First-principles data

Ga$_{7}$Pt$_{2}$Sc (I4/mmm) | r²SCAN | lattice constant a: 4.207 Å | lattice constant c: 19.53 Å
Mn3Fe (I4/mmm) | GGA-PBEsol (remark: doubtful) | lattice constant a: 3.489 Å | lattice constant c: 13.79 Å | density: 8.732 g/cm³ | mean distance to the nearest neighbour: 2.448 Å | shortest distance between two atoms: 2.447 Å
AlIr$_{2}$W (P4/mmm) | r²SCAN | lattice constant a: 2.839 Å | lattice constant c: 7.015 Å | density: 17.48 g/cm³ | mean distance to the nearest neighbour: 2.625 Å | shortest distance between two atoms: 2.583 Å
AgAlO2 (Pna21), Br substituting for O (2-fold site), 1 in 16 | r²SCAN | lattice constant a: 5.602 Å | lattice constant b: 7.100 Å | lattice constant c: 5.454 Å | mean distance from the doped site to its 2 nearest neighbours: 2.461 Å | change in volume per atom: 6.466 %